LAK on r2SCAN geometries predicts that an In atom (bonded to 6 O; 3.74 Å from the defect) at an O vacancy holding two H (charge 0; as two H on metals; the missing O was bonded to 2 In and 1 Zn; nearest metals In at 2.0 Å, Zn at 2.1 Å, In at 2.1 Å, Zn at 3.6 Å and Zn at 3.6 Å) in InGaZnO<sub>4</sub> (amorphous, low density, 5.53 g/cm³) (remark: such values missed their lab check, which had only other elements; a learned potential made the glass) has a quadrupole coupling C_Q of ¹¹⁵In of -174 MHz.